CdInO(AsO4) (C2/c) was studied in r2SCAN, where its hole mass (along c) equals 3.7 m_e and its hole mass (normal to the bc plane) equals 21 m_e.

MgGeS₃ (C2/m) was studied in r2SCAN+rVV10, where its hole mass (at 5° from the normal to the ab plane) equals 0.86 m_e, its hole mass (at 5° from a) equals 1.7 m_e and its hole mass (along b) equals 2.4 m_e.

Within r2SCAN+U, FeAg₃F₈ (P1) is found to have a hole mass (along a) of 0.71 m_e and a hole mass (normal to the ab plane) of 1.6 m_e.

Mg2VBr6 (P-31m) was studied in r2SCAN+U+rVV10, where its hole mass (in the ab plane) equals 8.6 m_e and its hole mass (along c) equals 35 m_e.

Within r2SCAN+U+rVV10, TiFrI₃ (C2/m) is found to have a hole mass (normal to the bc plane) of 3.8 m_e and a hole mass (along b) of 11 m_e.

Within r2SCAN, NaNbO₃ (sodium niobate) (Pnma) is found to have a hole mass (along b) of 3.4 m_e, a hole mass (along c) of 4.9 m_e and a hole mass (along a) of 5.1 m_e.

Within r2SCAN+rVV10, RbSm2Ag3Se5 (Cmcm) is found to have a hole mass (along a) of 0.24 m_e, a hole mass (along c) of 0.95 m_e and a hole mass (along b) of 2.3 m_e.

CsOH·2H₂O (Pca2₁) was studied in r2SCAN, where its hole mass (along b) equals 25 m_e.